Computed values

Crystal & Case & Method & Remark & NQCC C_Q for ¹⁷O [MHz] \\
\hline
amorphous InGaZnO4 of low density (5.53 g/cm³) & O atom (bonded to 1 In, 1 Ga and 1 Zn; 3.72 Å from the defect) at an O vacancy holding one H (charge +1; as H on metal; the missing O was bonded to 2 In and 1 Zn; nearest metals In at 1.9 Å, In at 2.0 Å, In at 3.2 Å, Zn at 3.4 Å and In at 3.4 Å) & HSE06 on r²SCAN geometries & such values missed their lab check; a learned potential made the glass; includes a lasting rearrangement of the glass & 3.56 \\